compound, system, theory, H 1s contribution to the orbital from which the electron is removed in vertical ionisation [%], La 5d contribution to the orbital from which the electron is removed in vertical ionisation [%], C 2p contribution to the orbital from which the electron is removed in vertical ionisation [%], La 6s contribution to the orbital from which the electron is removed in vertical ionisation [%], r_rms of the orbital vacated on vertical ionisation [Å]
gaseous LaH(vinyl)2, name: hydridodivinyllanthanum, ωB97M-V//ωB97X-D3(BJ), 61, 20, 7, 5, 1.6